Simulation summary

* cleavage of the Si–O bond in Si(CH₃)(OH)₂-OSiH₃, a molecular model of low-k organosilicate glass, by aqueous HF, 4 additional explicit water molecules, 1 M etchant, associative mechanism: LC-ωPBE-D3(BJ)/SMD//B3LYP-D4 (remark: this method missed its lab check) ΔG‡(25 °C, largest rise from reactants or any earlier minimum) 71.2 kJ mol⁻¹, log10(k_Eyring/s⁻¹) per bond at 25 °C with 1 mol/L etchant 0.3
* Si-N bond-breaking reaction in wet etching of silicon nitride by aqueous H₃PO₄ plus H₃O⁺ (cluster model Si(NHSiH₃)₂(OH)-NHSiH₃), 3 explicit H2O added, c(etchant) = 1 mol/L, etchant parts already associated, a second alternative to the lowest path, associative: r²SCAN-D4/SMD//B3LYP-D4 (remark: this method missed its lab check; ωB97M-V's Si-N barriers are far below those from measured etch rates) ΔG‡(25 °C, largest rise from reactants or any earlier minimum) 55.3 kJ mol⁻¹
* Si–O scission (cluster: Si(CH₃)₂(OH)-OSi(OH)₃, model for: low-k SiCOH, etchant: aq. H₃PO₄ with H₃O⁺), 1 mol dm⁻³ preassociated etchant, 3 further water molecules treated explicitly, direct adduct-free route, not the lowest-lying one located: ωB97M-V/SMD//B3LYP-D4 (remark: this method missed its lab check) ΔG‡(25 °C, largest rise from reactants or any earlier minimum) 101.2 kJ mol⁻¹
* the aqueous cleavage of the Si-F bond of Si(OH)3-F by OH⁻, 1 further explicit water, etchant at 1 mol/L, associative path: ωB97M-V/SMD//B3LYP-D4 (remark: this method missed its lab check; with so few waters the barrier may be far off) ΔG‡(25 °C, largest rise from reactants or any earlier minimum) 45.6 kJ mol⁻¹, log10(k_Eyring/s⁻¹) per bond at 25 °C with 1 mol/L etchant 4.8